With SCAN, we obtain for Al1 Ga1 O6 W1 in P-42_1m, No. 113 ((001) in-plane biaxial strain of +1%) a computed minimum direct energy gap of 1.788 eV.
Calculations on Cr1 O6 Te1 in Pm, No. 6 with GW (G₀W₀@PBE) yield a computed minimum direct energy gap of 2.858 eV.